DFT results

Q: What does r2SCAN give for a Ga atom (bonded to 4 O at 1.81 to 1.87 Å) in low-density amorphous InGaZnO4 (4.75 g/cm³) (pristine, quenched model 4) (remark: such values missed their lab check; a learned potential made the glass)?
A: The quadrupole coupling C_Q of ⁷¹Ga is -18.5 MHz and the field-gradient asymmetry η is 0.78.